Calculated properties

| Compound | Symmetry | Case | Theory | Result |
|---|---|---|---|---|
| lithium indium vanadium oxide Li₃InV₂O₈ | C2/m | neutral Va_O center, O-rich growth conditions | r2SCAN | ΔE_f 4.9 eV |
| Mg-Co-Ni compound Mg₂CoNi₃ | P6₃/mmc | (11-20) facet | r2SCAN | surface energy per unit area 1.8 J/m2 |